Calculated properties

H at the coincidence interface of Ru(0001) with TiN(001), most stable site, one solute atom per 1.01 nm², matched at 16:11 surface cells, rotated by 4.3°, TiN strained by 3.1% and -0.2%
functional: r2SCAN
remark: an idealized interface, with no sites tried inside the TiN
distance from the H solute to the nearest Ru atom: 1.89 angstrom
H solute charge from Bader analysis: -0.21 e
V_Voronoi of the H solute: 7.7 Å3

H-passivated Si(110) with a single H bonded to every outermost Si atom, reaction Si-H* + Si2H6 → Si-SiH2(SiH3)* + H2, 1.25 nm² supercell
functional: optB88-vdW//r²SCAN+rVV10
remark: not checked against measurements
reaction energy to the adsorbed products, relative to the separated reactants: -0.34 eV
reaction energy between isolated reactants and isolated products: -0.27 eV
E_des of the gaseous product: 0.07 eV

amorphous In-Ga-Zn oxide (In:Ga:Zn = 2:1:3), O atom (bonded to 1 In, 1 Ga and 2 Zn; 2.58 Å from the defect) at interstitial H (charge -1; as H on metal; nearest metals Zn at 1.6 Å, Zn at 1.9 Å, Zn at 2.8 Å, Zn at 3.0 Å and In at 3.1 Å)
functional: LAK on r²SCAN geometries
remark: such values missed their lab check; a learned potential made the glass; the structure isn't a minimum in HSE06; usually not the lowest form at this charge
electric quadrupole coupling constant C_Q of the O-17 nucleus: 2.36 MHz

amorphous InGaZnO4 of low density (5.24 g/cm³), Zn atom (bonded to 4 O; 3.72 Å from the defect) at an O vacancy (charge +2; the missing O was bonded to 2 Ga and 1 Zn; nearest metals Ga at 1.8 Å, Ga at 2.0 Å, Zn at 2.3 Å, Zn at 3.0 Å and Zn at 3.7 Å)
functional: HSE06 on r²SCAN geometries
remark: such values missed their lab check; a learned potential made the glass; includes a lasting rearrangement of the glass
electric quadrupole interaction constant C_Q(⁶⁷Zn): -16.8 MHz

a Si dangling bond (backed by three N) with B in place of the Si near the interface of SiO2 on Si3N4, 6.8 Å into the amorphous Si3N4 from interface 1
functional: TASK
remark: one site in one model; shallow levels aren't counted
lowest-formation-energy charge state with the Fermi level at the valence band edge of amorphous Si3N4: 0.00 e
most stable charge state when EF lies at the CBM of a-Si3N4: -2 e

gas-phase reaction C5F12⁺ → CF3CF2CFCF2CF3⁺ (rearranged) + F, parent molecule: perfluoropentane
functional: ωB97M-V//ωB97X-D3(BJ)
remark: not checked against measurements
fragmentation energy at 0 K: 2.26 eV

gas-phase reaction Zr(OMe)3(OiPr) → ZrH(OMe)3 + Me2CO
functional: CCSD(T)//PBE0-D3(BJ)
remark: not checked against measurements
ΔH(298 K) of reaction: 220.5 kJ mol⁻¹

Ag solute at the Σ13(320)[001] symmetric tilt grain boundary of fcc Cu, substitutional solute on the Cu site, 4.34 atoms nm⁻²
functional: PBEsol + Landauer transport
remark: the same calculation in r2SCAN missed its lab check on pure metals' clean boundaries; may not be converged
added area-specific resistance vs. the undoped boundary: 0.052 fΩ m²
RA product: 0.168 fΩ m²
electron reflection coefficient R (mean): 16.4 %
Landauer conductance per unit area: 0.9754 ×10¹⁵ S/m²

tetragonal (P42/nmc) ZrO2 with Mg on 3.12% of the cation sites and compensating vacancies on 1.56% of the O sites, clamped to the polar phase's (001) plane at -3% biaxial strain, in its own lowest orientation, one quasi-random Zr31MgO63 cell
functional: r²SCAN+rVV10
effective CN of Mg: 5.2
mean bond length around Mg: 2.090 angstrom
effective CN of Zr: 6.7
mean bond length around Zr: 2.139 angstrom
effective CN of O: 3.4
mean bond length around O: 2.138 angstrom

the reaction cyclo[C(CH2CH3)CH2CH2CH2CH2]* → cyclo[C(CH2CH3)CH2CH2CH2CH]* + H* on Si-terminated IrSi(011) (axes b < a < c)
functional: harmonic transition-state theory on RPBE//rev-vdW-DF2
log10 of the forward rate constant in s⁻¹ at 200 °C: 3.6
log10 of the forward rate constant in s⁻¹ at 300 °C: 5.3
log10 of the forward rate constant in s⁻¹ at 400 °C: 6.5
log10 of the site-normalized backward rate constant in s⁻¹ at unit coverages, 300 °C: 8.1

reaction of H2F3⁻(aq) with the low-k SiOCH model cluster Si(CH3)3-OSiH3 that cleaves the Si–O bond, 1 M etchant, +3 explicit H2O, direct reaction, no adduct formed
functional: ωB97M-V/SMD//B3LYP-D4
remark: this method missed its lab check
overall free-energy barrier ΔG‡ (25 °C, largest climb from the reactants or any earlier minimum): 76.0 kJ mol⁻¹
log10 of the Eyring rate constant per bond (s⁻¹) at 25 °C and 1 M etchant: -0.5
log_10 of the second-order transition-state theory rate constant per bond in M⁻¹ s⁻¹ (25 °C, dilute limit): -0.5

RhCl(PF3)2 + SiH2 → Rh(SiH2Cl)(PF3)2 (insertion, gas phase)
functional: PW6B95-D3(BJ)//ωB97X-D3(BJ)
remark: the same calculation in ωB97M-V missed its lab check on transition metals' reaction enthalpies
molar reaction enthalpy ΔrH at T = 298 K: -295.6 kJ mol⁻¹

Ir(acac)3 on Ir(111) with 11.2 preadsorbed Al atoms per nm², 1.61 nm² cell, acac: acetylacetonate
functional: RPBE//rev-vdW-DF2
remark: the same calculation in rev-vdW-DF2 missed its lab check on clean surfaces; the search may have missed a lower arrangement of the layer; it binds differently on the clean surface
adsorption energy difference from the bare surface (positive if weaker): -1.13 eV

gas-phase reaction [MnI2]2 → 2 MnI2
functional: a collision-limit estimate on ωB97M(2)//PBE0-D3(BJ)
remark: not checked against measurements; a ground state's spin is unsure
maximum possible log10 k∞ at 200 °C, k∞ in s⁻¹: 2.0
maximum possible log10 k∞ at 300 °C, k∞ in s⁻¹: 4.9
maximum possible log10 k∞ at 400 °C, k∞ in s⁻¹: 6.9

reactant complex of the gas-phase protolysis Cu(Me-amd) + HCl → CuCl + HMe-amd, singlet; HMe-amd: N,N'-dimethylacetamidine, Me-amd: N,N'-dimethylacetamidinate
functional: PW6B95-D3(BJ)//ωB97X-D3(BJ)
remark: not checked against measurements
ΔH(298 K) relative to separated reactants: -54.2 kJ mol⁻¹

amorphous In-Ga-Zn oxide (In:Ga:Zn = 3:1:2), In atom (bonded to 5 O; 3.98 Å from the defect) at an O vacancy (charge +2; the missing O was bonded to 2 In and 1 Zn; nearest metals Zn at 2.0 Å, In at 2.3 Å, In at 2.6 Å, Ga at 3.2 Å and Zn at 3.3 Å)
functional: r2SCAN
remark: such values missed their lab check, which had only other elements; a learned potential made the glass
QCC C_Q for In-115: 176 MHz
asymmetry parameter of the nuclear quadrupole interaction: 0.12

aqueous conversion of [Ni(CHO2)(H2O)5]⁺ (octahedral, triplet, ligand bound by 1 carboxyl O) to [Ni(CHO2)(H2O)4]⁺ (octahedral, triplet, ligand bound by 2 carboxyl O), balanced by liquid water; ligand, in any protonation state: formate
functional: ωB97M-V/SMD//B3LYP-D4 with no outer waters
remark: not checked against measurements
ΔG° at 25 °C: 9.3 kJ mol⁻¹

free-standing (110) slab of tetragonal (P42/nmc) HfO2 with 8 cation layers, bare slab, lateral cell dimensions optimized, areas based on the original cut, indices in the 3.6 × 3.6 × 5.2 Å basis
functional: HSE06 on r²SCAN+rVV10 geometries
remark: not checked against measurements
surface formation energy (mean of both faces): 1.65 J/m²
E_rel (reference: bulk monoclinic P21/c): 489.2 meV per cation
ΔE_bulk of the parent phase relative to the m-phase (P21/c): 154.7 meV per cation
magnitude of the vacuum potential step across the slab: 0.02 eV

Ce-substituted HfO2 with the tetragonal P42/nmc structure and an Ce cation fraction of 6.25%, Hf30Ce2O64 SQS supercell, one configuration, matched to the polar phase's (001) plane at -1% biaxial strain, own lowest-energy orientation
functional: r²SCAN+rVV10
remark: not checked against measurements
average high-frequency dielectric constant ε∞: 4.92

AlN (aluminum nitride), iron interstitial, neutral defect with 2 unpaired electrons, concentration 1 × 10²⁰ cm⁻³, directionally averaged
functional: HSE06 (partly with r²SCAN force constants) + T-matrix and Boltzmann transport
remark: the same calculation in r2SCAN missed its lab check; leaves out scattering by the defect's spin or reorientation
lattice thermal conductivity κL at 200 K: 209 W/m-K
lattice thermal conductivity κL at 400 K: 112 W/m-K
lattice thermal conductivity κL at 600 K: 79.7 W/m-K

dissociative electron capture by gaseous WOCl4(C2H4) to give WCl4(C2H4) + O⁻
functional: B2GP-PLYP-D3(BJ)//ωB97X-D3(BJ)
remark: not checked against measurements; a ground state's spin is unsure
thermochemical reaction threshold ΔE(0 K): 4.60 eV

(010)-oriented monoclinic HfO2 between two (001)-oriented TiN electrodes, O atom (bonded to 3 Hf at 2.10 to 2.21 Å and 1 Ti at 2.23 Å; 2.1 Å into the monoclinic HfO2(010) from the electrode's outer plane) in a stack
functional: r²SCAN ΔSCF
remark: atoms' shifts narrowly missed their lab check; one small model of the interface; the stack has a lower, rebuilt form; the oxide's binding energies are probably too high
O 1s CEBE (zero at EF, scale calibrated to one measured line): 531.56 eV

fluorinated wurtzite ZnO(10-10), with 11.9 F per nm², surface F atom (bonded to 2 Zn; 0.6 Å below the surface's top heavy atom; one of 4 alike)
functional: r²SCAN on r²SCAN+rVV10 geometries
remark: the surface is metastable, as it has a lower form
ground-state partial charge on F from Bader analysis: -0.74 e
QTAIM charge of F in the presence of the core hole, including the hole's charge: -0.01 e

elementary step *MoF → *Mo + *F on the Si-terminated (110) surface of Mo3Si
functional: rev-vdW-DF2
remark: the saddle has no imaginary mode on a rigid slab; an earlier saddle may be higher
length of the breaking Mo-F bond in the transition state: 4.24 angstrom
transition-state net Bader charge of the adsorbate: -0.76 e
ΔE_ZPE‡ for the forward reaction: 0.00 eV